According to DFT (r2SCAN), the F_{O}–H_{i} complex in quartz (SiO2) [P3221] (defect charge of 0) has a Bader charge of O (one atom 4.3 Å from the defect's centre) of -1.62 e, a Bader charge of O (mean over 2 atoms 4.4 Å from the defect's centre) of -1.61 e, a Bader charge of Si (one atom 4.6 Å from the defect's centre) of 3.23 e and a Bader charge of Si (one atom 4.9 Å from the defect's centre) of 3.23 e.

According to DFT (r2SCAN), the C_{O}–Vac_{O} complex in monoclinic HfO2 (charge -2, on the O site with 4 Hf at 2.14 to 2.25 Å, atom: O with 3 Hf at 1.99 to 2.16 Å, 2.6 Å from the defect) has a Bader charge of O (ground state) of -1.29 e and a change in the Bader charge of O (from the perfect crystal) of 0.00 e.